Computed values

When O at an interstitial site near the interface between the WS<sub>2</sub> monolayer and its amorphous HfO<sub>2</sub> overlayer (0.1 Å into the monolayer WS2 from interface 1, bonded to 1 S at charge 0, bonded to 1 H + 1 Hf at charge -2) is calculated with r²SCAN+rVV10 (remark: one site in one model; one charge is only metastable; the defect moves or rebonds away from this site; its depth differs with its charge; the same calculation in HSE06 missed its lab check), the E<sub>t</sub> − E<sub>V</sub> (-1/-2, ML WS<sub>2</sub>) is -0.10 eV.